Calculated properties

Compound  Space group  Method  Remark  Energy of mixing from Ga3BP4 and In3BP4 in the Pmm2 structure [meV/atom]
monoclinic InGa₂BP₄  Pm, no. 6  DFT (LDA)  doubtful: it includes the strain energy of another functional's geometry  17.64